DFT results

alumotantite (AlTaO4) | evGW0 from r2SCAN | evGW0 direct band gap 5.94 eV
monoclinic lanthanum aluminum oxide La4Al6O15 [C2/c, monoclinic] | evGW0 from r2SCAN | evGW0 direct band gap 8.15 eV
monoclinic barium yttrium fluoride BaY2F8 [C2/m, monoclinic] | evGW0 from r2SCAN | evGW0 direct band gap 12.18 eV